Computed values

At the PBEsol level, Mg₂HgZnS₄ (Cm, no. 8) shows a median energy of the optical transitions of 5.785 eV.
At the HSE06+BSE level, NaGaTe₂ (P-4m2, no. 115) (+1% biaxial strain parallel to (001)) shows a median energy of the optical transitions of 3.994 eV.